When BaAu2In2 [I4/mmm] is calculated with DFT (r2SCAN), the optical absorption per unit volume of a small spherical particle in water between 400 and 700 nm is 24 μm²/μm³ and the optical absorption per unit volume of a small spherical particle in water between 700 and 1350 nm is 5.0 μm²/μm³.
When PuNbO6 [R-3] is calculated with r2SCAN+U, the computed lowest direct bandgap is 1.61 eV and the computed E_g^SOC is 1.27 eV.
When BaMgIn [P4/nmm] is calculated with DFT (r2SCAN), the Ba 5d partial density of states at the Fermi level per eV per Ba atom is 0.68, the In 5s partial density of states at the Fermi level per eV per In atom is 0.025 and the In 5p partial density of states at the Fermi level per eV per In atom is 1.07.
When Zr6AgAs2 [P-62m] is calculated with DFT (r2SCAN), the 11 component of the elastic stiffness tensor in Voigt notation is 211 GPa, the 12 component of the elastic stiffness tensor in Voigt notation is 90.4 GPa, the 13 component of the elastic stiffness tensor in Voigt notation is 87.4 GPa, the 33 component of the elastic stiffness tensor in Voigt notation is 176 GPa and the 44 component of the elastic stiffness tensor in Voigt notation is 74.0 GPa.
When VMoAs4 [Cm] is calculated with DFT (r2SCAN), the 3d-projected electron count per V site in the occupied bands is 4.0, the occupied V 3d band centre relative to E_F is -2.12 eV, the 4d-projected electron count per Mo site in the occupied bands is 5.4, the occupied Mo 4d band centre relative to E_F is -3.15 eV, the 4s-projected electron count per As site in the occupied bands is 1.6 and the occupied As 4s band centre relative to E_F is -11.53 eV.
We ran r2SCAN + spin-orbit coupling on Ba5PtAs2O [Cmc2_1] and found that its valence-band spin-splitting energy is 0.00 meV and its CB spin splitting is 14 meV.
We ran r2SCAN+rVV10 on Ba5YSe6 [C2/m] and found that its enthalpy of formation is -2.31 eV per atom.
When Fe6RhPd12 [R-3] is calculated with DFT (r2SCAN), the average Bader volume per Fe atom is 11.1 Å³, the average Bader volume per Rh atom is 15.0 Å³ and the average Bader volume per Pd atom is 15.7 Å³.
We ran r2SCAN+rVV10 on RbSr3Br7 [C2/m] and found that its average electron effective mass is 0.37 m0.
When Mg6AgAu [P-6m2] is calculated with DFT (r2SCAN), the DOS(E_F) (with SOC) is 0.29 per eV per atom.
We ran hybrid DFT (HSE06) on Fe14O15 [P-1] and found that its computed bandgap energy is 1.91 eV.
We ran DFT (r2SCAN) on Ba2Pt2Ga [C2/c] and found that its magnitude of e²qQ/h at the Ga site is 12.0 MHz and its maximum gallium nuclear quadrupole resonance (NQR) frequency is 6.10 MHz.